First-principles data

At the r2SCAN-L level, FeMnNi2 (space group P4/mmm) (superlattice, 1/1 stacking) (remark: not the ground state; doubtful: it includes the strain energy of another functional's geometry) shows a formation energy from the elements of 0.00 eV per atom.

At the DFT-r2SCAN level, Pb3SeSI2 (space group P2/m) (superlattice, 2/2 stacking) shows a formation energy from the elements of -0.77 eV per atom.